[rev-vdW-DF2] RuH2(PF3)2 adsorbed on Al/Ru-terminated RuAl(110) (remark: a bond is so stretched that an adsorbate may be little more than its pieces; a ligand is bound by another atom than usual): max. Ru-H bond length (adsorbate) = 1.85 Å